DFT results

Compound & Space group & System & Functional & VBM depth below vacuum [eV] \\
\hline
tetragonal Na$_{4}$UO$_{5}$ & I4/m & (001)-oriented surface, 9.2 Å film & r2SCAN+rVV10 & 4.27 \\
CaAuAs & P63mc & (11-20) surface, 6.6 Å film & PBEsol & 4.54 \\
TeSe2 & C2 & sheet, 2 layers & rVV10 & 5.28 \\
SrCu2SiS4 & I-42m & (100) surface, 15.3 Å film & HSE03 & 5.46 \\
tetragonal NiTaO$_{4}$ & I4$_{1}$md & (110)-oriented surface, 11.6 Å film & HSE06 & 8.82 \\
orthorhombic Sr$_{3}$AsBi & Pmmn & (100)-oriented surface, 9.6 Å film & sX-LDA & 4.17 \\
cubic lead disulfide & Pa$\bar{3}$ & (001)-oriented surface, 10.3 Å film & r²SCAN & 4.33 \\
BeCd2SeTe2 & Imm2 & (010) surface, 8.5 Å film & r²SCAN & 5.26 \\